crystal; symmetry; method; remark; result
MgIn2CrF6; I4/mmm; r²SCAN+U; -; basal-plane hole effective mass 6.8 m₀
SrLa5In6; Immm; r2SCAN; -; ρλ product along the least favorable axis 28.6 ×10⁻¹⁶ Ω m²
Y2Pd4InAl; P-3m1; r2SCAN; metallic, and in good metals electrons carry most of the heat; "ratio of bulk modulus to shear modulus 3.13; longitudinal speed of sound 4.47 km/s; transverse speed of sound 2.12 km/s; Debye sound velocity vD 2.38 km/s; Debye characteristic temperature 263 K; minimum phonon thermal conductivity 0.67 W/m·K"
V3BO6; Pnma; r²SCAN+U; -; "computed volume deformation potential of the minimum direct band gap 2.37 eV; logarithmic volume derivative of the magnetic moment 0.17; hydrostatic bulk modulus 199 GPa"